Computed values

Fe₂CoPd₃ (space group Cmmm) by DFT (r2SCAN) => NN Fe–Pd separation 2.63 Å, NN Fe–Co separation 2.65 Å
AgCoMnCl₆ (space group P3̄1c) by r2SCAN+U => NN Co–Cl separation 2.45 Å, NN Mn–Cl separation 2.45 Å, NN Ag–Cl separation 2.67 Å
La₂Au₃ZnSi₄ (space group P4̄m2) by DFT (r2SCAN) => NN Au–Si separation 2.49 Å, NN Zn–Si separation 2.57 Å, NN La–Si separation 3.32 Å
Ta₂Fe₂₁B₆ (space group Fm3̄m) by DFT (r2SCAN) => NN Fe–B separation 2.11 Å, shortest Fe–Fe bond length 2.36 Å, NN Ta–Fe separation 2.50 Å
K₃LaNd₂Te₆ (space group C2/m) by r2SCAN+rVV10 => NN Nd–Te separation 3.19 Å, NN La–Te separation 3.23 Å, NN K–Te separation 3.48 Å
Ag₂FeBr₄ (space group I4̄2m) by r2SCAN+U+rVV10 => NN Fe–Br separation 2.47 Å, NN Ag–Br separation 2.68 Å
BaRuAs (space group P4/nmm) by r2SCAN+rVV10 => NN Ru–As separation 2.43 Å, NN Ba–As separation 3.35 Å
C₇H₉NO₂ (space group P1̄) by r2SCAN+rVV10 => NN H–O separation 0.98 Å, NN C–H separation 1.08 Å, NN C–N separation 1.34 Å
Sr₂RhGa₂ (space group C2/m) by DFT (r2SCAN) => NN Rh–Ga separation 2.49 Å, NN Sr–Ga separation 3.19 Å
Fe2RhPd3 (space group Cmmm) by DFT (r2SCAN) => NN Fe–Rh separation 2.60 Å, NN Fe–Pd separation 2.68 Å, shortest Pd–Pd bond length 2.70 Å
K₂CuMnBr₆ (space group I4/m) by r2SCAN+U+rVV10 => NN Cu–Br separation 2.44 Å, NN Mn–Br separation 2.59 Å, NN K–Br separation 3.38 Å
Ca₂Pd₅Zn₅ (space group Pmmm) by DFT (r2SCAN) => NN Pd–Zn separation 2.57 Å, NN Ca–Pd separation 2.94 Å
Ba₂CuWO₆ (space group I4/mmm) by DFT (r2SCAN) => NN W–O separation 1.91 Å, NN Cu–O separation 1.99 Å, NN Ba–O separation 2.79 Å
BaMg₂Cu (space group Cmcm) by DFT (r2SCAN) => NN Mg–Cu separation 2.81 Å, NN Ba–Cu separation 3.24 Å
Ba₂Mg₇F₁₈ (space group P1̄) by DFT (r2SCAN) => NN Mg–F separation 1.91 Å, NN Ba–F separation 2.73 Å
MoNiSi (space group P2₁/m) by DFT (r2SCAN) => NN Ni–Si separation 2.26 Å, NN Mo–Si separation 2.45 Å